First-principles data

| Formula | Case | Method | Remark | Electron affinity [eV] |
|---|---|---|---|---|
| BiBr3 | sheet | hybrid DFT (HSE06) | - | 4.14 |
| zirconium(IV) sulfide (ZrS$_2$) | isolated sheet | r2SCAN+SOC | - | 5.23 |
| HfTiS$_2$Se$_2$ | isolated sheet, +1.5% uniaxial strain along a shortest lattice vector, other dimensions held | PW91 | - | 5.45 |
| SnGeSb$_4$Te$_8$ | isolated sheet, +1.6% uniaxial strain in its plane, at right angles to a shortest lattice vector, other dimensions held | DFT (PBE) | doubtful | 5.03 |
| AuHO$_2$ | isolated sheet, +1.5% uniaxial strain along a shortest lattice vector, other dimensions held | DFT (PBEsol) | doubtful | 5.23 |
| HfSSe | isolated sheet | DFT (r2SCAN) | - | 4.95 |
| lithium bromide (LiBr) | isolated sheet | hybrid DFT (HSE06) | - | 1.64 |
| SnPt$_2$SSe$_5$ | isolated sheet, +1% uniaxial strain in its plane, at right angles to a shortest lattice vector, other dimensions held | DFT (PBEsol) | doubtful | 4.58 |
| ZrTiSeS$_3$O$_2$ | isolated sheet, +1% biaxial strain in its plane | DFT (PBEsol) | doubtful | 4.59 |
| Mo$_2$SeTe$_3$ | isolated sheet, -1% uniaxial strain along a shortest lattice vector | DFT (PBE) | doubtful | 3.92 |
| SnZrSSe$_3$ | isolated sheet | DFT (r2SCAN) | - | 6.09 |
| PbTe | sheet | DFT (PBEsol) | - | 4.31 |
| Ge4SSeTe2 | two-dimensional structure | HSE06@PBE | - | 3.44 |
| copper aluminum iodide (CuAlI$_4$) | isolated sheet | HSE03 | - | 4.20 |
| W$_2$Mo$_2$Se$_3$STe$_4$ | isolated sheet, +1% biaxial strain in its plane | HSE06@PBE | doubtful | 4.03 |
| SnSiS2Se2 | sheet | DFT (PBEsol) | doubtful | 5.57 |